* W at the (210)[001] Σ5 STGB of bcc Mo, areal solute density 1.13 atoms/nm²: DFT-r2SCAN (remark: this method missed its lab check; the solute's site lies off the boundary plane) E$_{seg}$ at the most stable site (reference: most stable site in bulk Mo, negative = bound) -0.01 eV